Simulation summary

Crystal & Space group & System & Theory & Remark & Result \\
\hline
AlPtLu & Pnma & - & HSE06 hybrid DFT & - & density of states within about 0.4 eV of the Fermi level 0.351 states/eV per atom \\
Ni2K3F7 & I4/mmm & Se substitutional on F (Se_{F}) (site 3 of 3), substitution level 1/14 & HSE06 hybrid DFT & not the ground state & substitution energy 6.13 eV \\
PdCoFeMn & P4mm & - & r2SCAN meta-GGA & doubtful: it relaxed to a cell whose proportions differ from the given one's by over 8% & formation energy -0.10 eV per atom \\
AuSr2N & R-3m & - & rev-vdW-DF2 & - & formation energy -0.74 eV per atom \\